Computed values

## a-SiO2 with 4.1 F/nm², reaction MoOCl4 → MoOCl3* + Cl*, 1.45 nm² supercell
r2SCAN+rVV10 results
remark: not checked against measurements; one patch of a glass that a learned potential made; the slab has a lower form
ΔE, separated reactants → adsorbed products: -0.93 eV

## W(110), with half a layer of O in threefold hollows (2×1), reaction C4H9S* → C4H8 + S* + H* at a full inhibitor layer of butanethiol (bound by BuSH → C4H9S* + ½ H2; 5.3 per nm²), 1.70 nm² cell
transition-state theory on optB88-vdW//r2SCAN+rVV10 results
remark: r2SCAN+rVV10 missed its lab check on layers' densities and losses; a higher saddle may lie on the way; with estimated vibrations
forward Arrhenius activation energy at 250 °C: 1.68 eV
log10 of the forward reaction rate constant in s⁻¹, T = 250 °C: -2.5

## a-Ta2O5 (4.7 OH/nm²) bearing O-MoH(C5H5)2* formed by O-H* + Cp2MoH2 → O-MoH(C5H5)2* + H2, reaction MoH(C5H5)2* + H2 → MoH2(C5H5)* + CpH, cell footprint 1.27 nm², gas pressure set to 10 Pa
transition-state theory on optB88-vdW//r2SCAN+rVV10 results
remark: not checked against measurements; one patch of a glass that a learned potential made; the precursor's own reaction is doubtful; the slab has a lower form
log10 of the site-normalized net reaction rate in s⁻¹ at 150 °C, with competing channels neglected: -20.2
log10 of the site-normalized net reaction rate in s⁻¹ at 250 °C, with competing channels neglected: -15.9
log10 of the site-normalized net reaction rate in s⁻¹ at 350 °C, with competing channels neglected: -12.9
log10 of the site-normalized net reaction rate in s⁻¹ at 450 °C, with competing channels neglected: -10.7

## bare ruthenium(10-10), reaction MoCl5 → MoCl4* + Cl*, 0.92 nm² supercell
rev-vdW-DF2//r2SCAN+rVV10 results
remark: r2SCAN+rVV10 missed its lab check on barriers; its electronic state is in doubt; r2SCAN+rVV10's magnetism here may be an artefact
activation barrier relative to the adsorbed state: 0.23 eV
transition-state energy relative to the separated reactants: -6.74 eV

## bare copper(111), reaction Ru(tmm)(CO)3 → Ru(tmm)(CO)2* + CO* (Ru(tmm)(CO)3 = tricarbonyl(trimethylenemethane)ruthenium) at a full inhibitor layer of butanoic acid (bound by nPrCOOH → C4H7O2* + ½ H2; 6.1 per nm²), less one molecule per cell,, cell footprint 1.48 nm², gas pressure set to 10 Pa
transition-state theory on rev-vdW-DF2//r2SCAN+rVV10 results
remark: not checked against measurements; an unconfirmed saddle; the inhibitors move aside, over an unknown barrier; with estimated vibrations
log10 of the first-order rate constant for reaction of the adsorbed species, in s⁻¹, at 250 °C: -11.1

## amorphous Si3N4, surface groups: 4.3 NH2/nm² + 4.3 NH/nm², HfCl4 adsorbed on a full inhibitor layer of (3-aminopropyl)triethoxysilane (bound by APTES → SiC9H22NO3* + H*; 1.7 per nm²), 1.16 nm² supercell
transition-state theory on HSE06-D3(BJ)//r2SCAN+rVV10 results
remark: not checked against measurements; one patch of a glass that a learned potential made; the reference layer relaxed to a lower form; the slab has a lower form; with estimated vibrations
Arrhenius activation energy E_a,des for desorption of the intact molecule, T = 250 °C: 2.12 eV
log10 k_des (k_des in s⁻¹) for desorption of the intact molecule at 150 °C: -8.1
log10 k_des (k_des in s⁻¹) for desorption of the intact molecule at 250 °C: -3.3
log10 k_des (k_des in s⁻¹) for desorption of the intact molecule at 350 °C: 0.0

## hydroxylated monoclinic ZrO2(-111), with 4.5 bridging OH per nm², carrying the product of Ru(dmbd)(CO)3 → Ru(dmbd)(CO)2* + CO, reaction Ru(dmbd)(CO)2* + H2 → Ru(dmbd)(CO)(H2)* + CO, 1.33 nm² cell, gas at 10 Pa
transition-state theory on ωB97M-V//r2SCAN+rVV10 results
remark: not checked against measurements
log10 of the site-normalized net reaction rate in s⁻¹ at 150 °C, with competing channels neglected: -15.7
log10 of the site-normalized net reaction rate in s⁻¹ at 250 °C, with competing channels neglected: -12.0
log10 of the site-normalized net reaction rate in s⁻¹ at 350 °C, with competing channels neglected: -9.4
log10 of the site-normalized net reaction rate in s⁻¹ at 450 °C, with competing channels neglected: -7.6

## bare TiN(100) slab, (ethylcyclopentadienyl)(pyrrolyl)ruthenium adsorbed on a full inhibitor layer of bis(dimethylamino)dimethylsilane (bound by SiMe2(NMe2)2 → SiC4H12N* + C2H6N*; 1.1 per nm²), 1.78 nm² supercell
transition-state theory on optB88-vdW//r2SCAN+rVV10 results
remark: not checked against measurements; its electronic state is in doubt; with estimated vibrations
Arrhenius activation energy E_a,des for desorption of the intact molecule, T = 250 °C: 0.69 eV
log10 k_des (k_des in s⁻¹) for desorption of the intact molecule at 150 °C: 9.7
log10 k_des (k_des in s⁻¹) for desorption of the intact molecule at 250 °C: 11.3
log10 k_des (k_des in s⁻¹) for desorption of the intact molecule at 350 °C: 12.4